{"formula": "zirconium monotelluride", "sg": "P-6m2", "case": "r2SCAN-relaxed structure", "xc": "r²SCAN with spin–orbit coupling + Boltzmann transport with a constant relaxation time", "remark": "the same calculation in r2SCAN missed its lab check on Hall coefficients for a constant mean free path; its Fermi surface is small, so slight doping could change this greatly; a component's sign depends on the scattering that is assumed", "ordinary weak-field Hall coefficient at 295 K (negative if electron-like) (field along a) [×10⁻¹⁰ m³/C]": 473, "ordinary weak-field Hall coefficient at 295 K (negative if electron-like) (field along c) [×10⁻¹⁰ m³/C]": 238, "ordinary weak-field Hall coefficient at 295 K (negative if electron-like) (averaged over directions) [×10⁻¹⁰ m³/C]": 395}
{"formula": "wurtzite GaN", "sg": "P63mc", "case": "Cu on Ga's site, net spin 1 μB at charge -1 and 0 μB at charge -2", "xc": "HISS", "remark": "such values missed their lab check", "emission width at 0 K (hole capture at charge -2) [eV]": 0.47}